Compound & Space group & Functional & Remark & Energy relative to the composition-weighted average of SbI$_3$Cl$_8$ and SbI$_3$F$_8$ in their P-1 forms [meV per atom] \\
\hline
SbI$_3$Cl$_3$F$_5$ & P1 & PBEsol+D3 & doubtful: it includes the strain energy of another functional's geometry & 51.51 \\